Compound & Case & Method & Remark & O 1s binding energy shift without final-state effects, relative to the O average in the defect-free film [eV] & Initial-state ΔBE(O 1s) vs. the same atom without the defect [eV] \\
\hline
InGaZnO4 (amorphous, low density, 5.53 g/cm³) & O atom (bonded to 1 Ga and 3 Zn; 3.73 Å from the defect) at an O vacancy (charge 0; the missing O was bonded to 2 In and 1 Ga; nearest metals Ga at 1.2 Å, In at 1.8 Å, In at 2.6 Å, Ga at 3.3 Å and Zn at 3.6 Å) & r2SCAN & not checked against measurements; a learned potential made the glass; with the core hole its sign may differ & -0.28 & 0.02 \\